First-principles data

ordered Mg0.5Cd0.5GeP2 [I-4]; optPBE-vdW; theoretical Eg^dir 1.105 eV